Computed values

NH2/NH-terminated β-Si3N4(0001) (6.0 NH2/nm², 6.0 NH/nm²), etch step (*N)2(*NH)SiH + HF(g) + H2O(g) → (*N)2(*NH)SiF + H2(g) + H2O(g) (HF replacing H, with H2O as the proton's relay), computational cell spanning 1.50 nm² in the surface plane | HSE06-D3(BJ)//r2SCAN+rVV10 with a CCSD(T) cluster correction (remark: r2SCAN+rVV10 missed its lab check on barriers; a higher saddle may lie on the way) | forward barrier from the adsorbed state: 2.46 eV
α-cristobalite SiO2(101) slab with 4.9 single Si–OH groups per square nanometer of surface, reaction La-O-H* + Ti(OMe)4 → La-O-Ti(OMe)3* + MeOH (next cycle's ligand exchange; following O-H* + LaCp3 → O-La(C5H5)2* + CpH and then O-La(C5H5)2* + H2O → O-La(C5H5)(OH)* + CpH and then O-La(C5H5)(OH)* + H2O → O-La(OH)2* + CpH; the grafted La is bonded to two O and two OH of the surface), calculated in a cell of 1.63 square nanometers | RPBE//r2SCAN+rVV10 (remark: r2SCAN+rVV10 missed its lab check on barriers; the starting surface has a lower form) | forward barrier from the adsorbed state: 0.48 eV | transition state energy ETS referenced to the non-interacting reactants: -0.07 eV | ΔE‡_rev (adsorbed products → TS): 0.29 eV | largest energy rise from any state to any later state along the reaction coordinate, including product desorption: 0.48 eV